First-principles data

- Ni5SnGe in #123: r²SCAN unscreened Drude plasma energy 2.88 eV, smallest principal value of unscreened ħω_p 2.77 eV, lowest plasmon frequency 15.96 eV, Q_LSP (−ε′/ε″) at 633 nm 0.44, solar-weighted absorptance of an optically thick sample 36 %, visible light transmittance of a 10 nm film 28 %
- Tl2Mn2Br7 in P-1: HSE06 calculated E_g (direct) 0.86 eV, calculated band gap with SOC 0.46 eV
- CuIn2PSe2 in #119: r2SCAN+rVV10 per-atom electron population of the occupied Cu(3d) states 9.8, Cu 3d-band center vs. VBM (occupied states) -1.70 eV, per-atom electron population of the occupied In(5s) states 1.0, In 5s-band center vs. VBM (occupied states) -6.69 eV, per-atom electron population of the occupied In(5p) states 1.6, per-atom electron population of the occupied P(3p) states 3.9
- Li3Y2AcS6 in #12: r2SCAN shifted to the HSE06 gap E_onset (direct absorption, α = 1/μm) 3.78 eV, calculated absorption threshold measured from the band-gap energy 0.73 eV, E_onset (direct absorption, α = 10/μm) 3.98 eV, direct-transition absorption coefficient α(589 nm) 0.00 per μm, ideal solar cell efficiency η (thickness L = 0.5 μm, direct absorption) 0.4 %